Calculated properties

Q: What does PBEsol give for La2FeCoO6 in P-1, #2?
A: The net magnetization is 0.50 μB/atom.

Task: estimate the HSE06 result for VPtS4 in P2/m, #10.
Answer: net magnetization 0.17 μB/atom

Q: What does r2SCAN give for SrSc2NiO5 in I4/mcm, #140?
A: The net magnetization is 0.22 μB/atom.

In the lab, NaNiF3 (phase not stated) shows a saturation moment per atom of 0.0118 μB (in a saturating field, 77 K, weak ferromagnetic moment of canted antiferromagnet).
Q: What does r2SCAN give for sodium nickel trifluoride in Pnma, #62?
A: The net magnetization is 0.00 μB/atom.

Task: estimate the PBE result for LiCo4PBi2 in P4/mmm, #123 (remark: doubtful).
Answer: net magnetization 0.01 μB/atom

Q: What does PBE give for La2MnSnO6 in Fm-3m, #225 (at 10 GPa)?
A: The net magnetization is 0.47 μB/atom.

Task: estimate the PBE+U result for Cu2CoNiO4 in C2/c, #15.
Answer: net magnetization 0.00 μB/atom

Q: What does r2SCAN give for HfVN2 in P4/mmm (remark: not the ground state)?
A: The net magnetization is 0.53 μB/atom.